Simulation summary

1. Hg2O4S (P2/c), uniaxial [010] strain of -0.8%: rev-vdW-DF2 calculated band gap 1.83 eV
2. C9H7P3 (P-1), -1% equibiaxial strain in (001): HSE06+D3 calculated band gap 1.91 eV
3. Ge4Pb (R-3m): r2SCAN+rVV10 calculated band gap 0.00 eV
4. Fe2MnPd2Pt (P2/m): AM05 (remark: not the ground state) calculated band gap 0.00 eV
5. As2Ba3Be3H3P (R3), +1.6% equibiaxial strain in (10-10): HSE06 calculated band gap 2.10 eV
6. AsS2Sb2 (C2/m), +4.5% biaxial strain parallel to (100), zero out-of-plane strain: MN12-SX calculated band gap 1.02 eV
7. HfTe6TiV (P3m1), -1.6% equibiaxial strain in (0001): HSE06+D3(BJ) calculated band gap 0.00 eV
8. alpha-MoB2 (P6/mmm), -1% uniaxial strain along [1-100]: HISS calculated band gap 0.00 eV; vs experimental value: unstrained MoB2 (hexagonal, P6/mmm): band gap = 0 eV (metallic, no gap)
9. PdTe5 (C2/m), +1% equibiaxial strain in (001): HSE06 calculated band gap 0.00 eV
10. HfInPd2 (P4/mmm), uniaxial [100] strain of +1.5%: HSE06 calculated band gap 0.00 eV; vs experimental value: unstrained HfInPd2 (Heusler, Fm-3m): band gap = 0 eV (a metal, no gap)
11. Zr6CO2 (P-31m): HISS calculated band gap 0.00 eV
12. C8H5ClN4 (P-1), +1% biaxial strain parallel to (001), zero out-of-plane strain: rVV10 calculated band gap 2.55 eV